First-principles data

Ca-doped tetragonal (P42/nmc) Hf₀.₅Zr₀.₅O₂ with Ca on 3.12% of cation sites and compensating vacancies on 1.56% of O sites, clamped to the polar phase's (111) plane at 0% biaxial strain, in its own lowest orientation, one quasi-random Zr16Hf15CaO63 cell by HSE06 on r2SCAN+rVV10 geometries (remark: not checked against measurements) -> offset of the highest occupied level from that of the polar Pca2_1 film, aligned at the anions -0.07 eV, conduction-band-minimum shift from the polar Pca21 film's value, anion-aligned 0.46 eV
Si(100)-(2×1), with one H on each dimer atom, etch step (*Si)2(*SiH)SiH + H2O(g) + H2O(g) → (*Si)2(*SiH)Si(OH) + H2(g) + H2O(g) (H2O replacing H, with a second H2O as the proton's relay), 1.18 nm² cell by r2SCAN+rVV10 -> zero-point correction to the activation barrier from the adsorbed state -0.08 eV, ΔZPE of the transition state relative to the separated reactants 0.06 eV, zero-point vibrational energy correction to the coadsorption energy of both reactants before reaction 0.14 eV, ΔE_ZPE for the reaction, from isolated reactants to isolated products -0.14 eV
diffusion of the Al vacancy along the coincidence interface of NiAl(110) with Si-terminated 3C-SiC(111), matched at 10:14 surface cells, rotated by 10.9°, SiC strained by 1.4% and -0.6% by DFT (PBEsol) (remark: the same calculation in r2SCAN missed its lab check; an idealized interface) -> segregation energy of the defect from the NiAl lattice interior (negative = trapped at the boundary) -0.42 eV
L12 Al₃Sc, substitutional cobalt on the scandium site by DFT (PBEsol) (remark: not checked against measurements) -> lowest principal value of the force dipole tensor (positive when it dilates the crystal) -5.6 eV, middle principal value of the elastic dipole tensor Pij (positive = expands the crystal) -5.6 eV, largest principal value of the elastic dipole tensor (positive for lattice expansion) 0.3 eV
the gas-phase dissociative ionization e⁻ + Ir(CO)2(NO) → Ir(CO)(NO) + CO⁺ + 2 e⁻ by PBE0-D3(BJ)//ωB97X-D3(BJ) (remark: not checked against measurements) -> thermodynamic threshold (T = 0 K) 15.75 eV
wurtzite AlN with Mg on 4.17% of the cation sites and Si on 4.17% of the cation sites, stress-free, one quasi-random Al44Mg2Si2N48 cell by DFT (PBEsol) (remark: the same calculation in r2SCAN+rVV10 missed its lab check) -> εxx^∞ (x ⊥ c) 4.55, ε∞ parallel to c 4.78
[Bi(C₆H₅N₃)(H₂O)₈]³⁺ in aqueous solution, tricapped trigonal prismatic, singlet, ligand bound by 1 ring N, protonated at ring N; ligand, in any protonation state: benzotriazole by ωB97M-V/SMD//B3LYP-D4 with no outer waters -> Wiberg bond order of the Bi–N(ring) bond 0.29, smallest WBI between Bi and a coordinated water molecule 0.17, max. WBI(Bi–OH2) 0.23
polar orthorhombic (Pca21) ZrO2 with Lu on 6.25% of the cation sites and compensating vacancies on 1.56% of the O sites, stress-free, one quasi-random Zr30Lu2O63 cell by DFT (PBEsol) -> εr^S (static, mean) 26.1, κ along the long axis a (static, fixed strain) 22.2, static relative permittivity εr along the b axis at constant strain 28.0, static dielectric tensor component ε33 at fixed strain, with 3 along the polar axis c 28.2
one N atom on ML h-BN (freestanding, no defects), at the transition state for passing through by r2SCAN+rVV10 (remark: bonds of the sheet break open; changing places with one of the sheet's atoms may be far easier; changing places with one of the sheet's atoms is probably far easier) -> frozen-sheet ν̃_harm of the highest guest mode 1058 cm⁻¹, frozen-sheet ν̃_harm of the 2nd highest guest mode 651 cm⁻¹, 3rd highest harmonic wavenumber of the guest with the sheet frozen 167 cm⁻¹
amorphous MoO₃ with an OH density of 4.1 nm⁻², as a model of native Mo oxide, bis(2,4-dimethylpentadienyl)ruthenium adsorbed, 1.46 nm² cell by HSE06-D3(BJ)//r2SCAN+rVV10 (remark: not checked against measurements; a structure isn't fully relaxed; includes a surface proton's move; its electronic state is in doubt; one patch of a glass that a learned potential made) -> E_ads of the molecule (negative = bound) -1.37 eV
OH/4H-SiC(0001) (one OH on every first-layer Si), tricarbonyl(trimethylenemethane)ruthenium adsorbed, 0.98 nm² cell by transition-state theory on HSE06-D3(BJ)//r2SCAN+rVV10 (remark: not checked against measurements; on the hexagonally stacked one of this polytype's two terraces) -> log10 of the molecular desorption rate constant in s⁻¹ at 150 °C 12.3
dissociative electron attachment to gas-phase TaCl₄(OH) forming OH⁻ and TaCl₄ by r2SCAN-D4//ωB97X-D3(BJ) (remark: not checked against measurements) -> thermodynamic threshold (T = 0 K) 2.80 eV
hydroxylated monoclinic HfO₂(001) (bridging OH density 7.6 nm⁻²), band of the O-H stretch of hydrogen-bonded OH bonded to two Hf (the lower in wavenumber of 2 such; one mode per cell) at the reacting site after the step O-H* + HfCl4 → O-HfCl3* + HCl, 1.1 nm² cell by rev-vdW-DF2 (remark: the product may have lower forms) -> mean bond distance of the stretching bonds 1.017 angstrom
ZnInGaO₄ (space group R3m), substitutional boron on the indium site by r2SCAN meta-GGA -> Bader charge on B for defect charge state q = +2 2.42 e, Bader charge on B for defect charge state q = 0 2.41 e
Pb-substituted Ta(110) with 25% Pb in the first atomic layer by r2SCAN+rVV10 (remark: the added element's arrangement is assumed) -> E_vac − EF 4.3 eV
gas-phase reaction Ru(C2H5)Cp(CO) + Si(OH)(OSiH3)3 → RuH(OSi(OSiH3)3)(C2H5)Cp(CO), second reactant: a molecular model of a lone silanol; surface modeled: silica by transition-state theory with Eckart tunneling on r2SCAN-D4//ωB97X-D3(BJ) (remark: not checked against measurements) -> base-10 logarithm of the limiting high-pressure rate constant k∞ in cm³ molecule⁻¹ s⁻¹ at 100 °C -23.5, base-10 logarithm of the limiting high-pressure rate constant k∞ in cm³ molecule⁻¹ s⁻¹ at 200 °C -22.3, base-10 logarithm of the limiting high-pressure rate constant k∞ in cm³ molecule⁻¹ s⁻¹ at 300 °C -21.5, base-10 logarithm of the limiting high-pressure rate constant k∞ in cm³ molecule⁻¹ s⁻¹ at 400 °C -20.9